{"formula": "Si₂TeS₃", "sg": "Cm, monoclinic", "xc": "HSE06+D3", "remark": "doubtful: the cell and its end members may not have kept one structure", "energy of mixing ΔE_mix (reference states: SiS₂ and SiTe₂, both in space group Ibam) [meV atom⁻¹]": 22.56}
{"formula": "SiTeS", "sg": "Ima2, orthorhombic", "xc": "RPA@r2SCAN", "remark": "doubtful: the cell and its end members may not have kept one structure", "energy of mixing ΔE_mix (reference states: SiS₂ and SiTe₂, both in space group Ibam) [meV atom⁻¹]": 35.77}